With DFT-PBEsol, we obtain for a (101) slab of tetragonal BaLa4 (I4/mmm, No. 139) (film thickness 3.7 Å) a surface formation energy of 0.80 J m⁻². Calculations on a (10-10) slab of hexagonal LaAg3In2 (P6_3/mmc, No. 194) (film thickness 8.3 Å) with DFT-HSE06 (remark: doubtful: it includes the strain energy of another functional's geometry) yield a surface formation energy of 0.84 J m⁻². With DFT-r2SCAN, we obtain for a (010) slab of monoclinic Pb3SnS4 (C2/m, No. 12) (film thickness 10.4 Å) a surface formation energy of 0.48 J m⁻². With SevenNet-0 (machine-learned potential), we obtain for the (11-20) surface of Nb2BAs (P63/mmc) (6.7 Å film) a surface formation energy of 2.13 J m⁻². With vdW-DF2, we obtain for a (100) slab of tetragonal LaRuPdSi2 (I-4m2, No. 119) (film thickness 6.2 Å) (remark: doubtful: it includes the strain energy of another functional's geometry) a surface formation energy of 1.27 J m⁻². Experimentally, Au (Fm-3m) has a mean surface energy of 1.41 J/m² (near melting point). With PET-OMat-S (machine-learned potential), we obtain for a (110) slab of monoclinic Au (C2/m, No. 12) (film thickness 9.9 Å) a surface formation energy of 0.60 J m⁻². Calculations on a (001) slab of orthorhombic WIr2Al8 (Immm, No. 71) (film thickness 16.5 Å) with HSEsol+SOC (remark: doubtful: it includes the strain energy of another functional's geometry) yield a surface formation energy of 2.16 J m⁻². With DFT-r2SCAN, we obtain for a (100) slab of tetragonal KNaMoO2F4 (P4/nmm, No. 129) (film thickness 9.0 Å) a surface formation energy of 0.25 J m⁻². With DFT-r2SCAN, we obtain for a (001) slab of orthorhombic YZn2Sn2 (Cmcm, No. 63) (film thickness 4.3 Å) (remark: doubtful: it includes the strain energy of another functional's geometry) a surface formation energy of 0.83 J m⁻². Calculations on a (101) slab of tetragonal Ti3Sb (I4/mcm, No. 140) (film thickness 4.6 Å) with DFT-HSE06 (remark: doubtful: it includes the strain energy of another functional's geometry) yield a surface formation energy of 1.47 J m⁻². Calculations on a (010) slab of monoclinic YScMn2CSi2 (Cm, No. 8) (film thickness 5.5 Å) with DFT-PBEsol yield a surface formation energy of 2.35 J m⁻². Calculations on a (100) slab of monoclinic YCuSTe (P2_1/c, No. 14) (film thickness 12.4 Å) with r2SCAN+rVV10 yield a surface formation energy of 0.96 J m⁻². With EAM (force field), we obtain for a (11-20) slab of rhombohedral CoPtNiAl (R3m, No. 160) (film thickness 5.4 Å) a surface formation energy of 1.96 J m⁻². With MACE-MPA-0 (machine-learned potential), we obtain for the (100) surface of Ca2Au2Cu (Immm) (6.3 Å film) a surface formation energy of 0.75 J m⁻². Calculations on the (100) surface of Fe8Pt (I4/mmm) (12.8 Å film) with DFT-PBEsol yield a surface formation energy of 2.78 J m⁻². With DFT-r2SCAN, we obtain for a (10-10) slab of hexagonal Mg3Y3PtSi2 (P-62m, No. 189) (film thickness 6.2 Å) a surface formation energy of 1.38 J m⁻². Calculations on a (001) slab of tetragonal Ta3Au2 (I4/mmm, No. 139) (film thickness 22.8 Å) with DFT-r2SCAN yield a surface formation energy of 1.79 J m⁻². With HSE12, we obtain for the (001) surface of In3Ga2Te5 (I4/mmm) (15.0 Å film) (remark: doubtful: it includes the strain energy of another functional's geometry) a surface formation energy of 0.24 J m⁻². Calculations on a (101) slab of tetragonal Mo2Pd3 (I4/mmm, No. 139) (film thickness 8.1 Å) with DFT-PBEsol yield a surface formation energy of 2.68 J m⁻². With MACE-MPA-0 (machine-learned potential), we obtain for a (001) slab of monoclinic CrRh2Te4 (C2/m, No. 12) (film thickness 11.8 Å) a surface formation energy of 0.84 J m⁻². Calculations on the (001) surface of VCoSi (Pnma) (6.8 Å film) with DFT-r2SCAN yield a surface formation energy of 3.18 J m⁻². Calculations on a (110) slab of tetragonal TaSe4 (P4/mcc, No. 124) (film thickness 12.5 Å) with GAM (remark: doubtful: it includes the strain energy of another functional's geometry) yield a surface formation energy of -0.13 J m⁻². With r2SCAN+SOC, we obtain for a (101) slab of tetragonal RuIr5Ga4 (P4/mmm, No. 123) (film thickness 11.2 Å) (remark: doubtful: it includes the strain energy of another functional's geometry) a surface formation energy of 1.99 J m⁻². Calculations on a (100) slab of tetragonal BaCoRhGe2 (I-4m2, No. 119) (film thickness 4.1 Å) with DFT (LDA) (remark: doubtful: it includes the strain energy of another functional's geometry) yield a surface formation energy of 1.48 J m⁻². Calculations on a (010) slab of monoclinic CsZnInP2 (C2/m, No. 12) (film thickness 8.3 Å) with DFT-r2SCAN yield a surface formation energy of 0.49 J m⁻². Calculations on a (100) slab of tetragonal Zr2Ge (I4/mmm, No. 139) (film thickness 5.8 Å) with PET-OMat-S (machine-learned potential) yield a surface formation energy of 1.63 J m⁻². With HISS, we obtain for a (100) slab of tetragonal Ir4CuGa3 (I4/mmm, No. 139) (film thickness 6.4 Å) (remark: doubtful: it includes the strain energy of another functional's geometry) a surface formation energy of 2.15 J m⁻². Calculations on the (001) surface of Pd4Al (P213) (6.6 Å film) with MS-B86bl (remark: doubtful: it includes the strain energy of another functional's geometry) yield a surface formation energy of 1.65 J m⁻². Calculations on a (010) slab of monoclinic CdHgZn2Te4 (Cm, No. 8) (film thickness 11.1 Å) with DFT-PBEsol yield a surface formation energy of 0.22 J m⁻². Calculations on a (001) slab of orthorhombic CdHgTe2 (Pnma, No. 62) (film thickness 18.0 Å) with PET-MAD-S 1.6 (machine-learned potential) yield a surface formation energy of 0.04 J m⁻². With DFT-r2SCAN, we obtain for a (10-10) slab of hexagonal Mg3Ru2PtSn3 (P-62m, No. 189) (film thickness 19.4 Å) a surface formation energy of 1.16 J m⁻². With r2SCAN+SOC, we obtain for the (010) surface of W2GeSi3 (P21/m) (9.1 Å film) a surface formation energy of 2.21 J m⁻².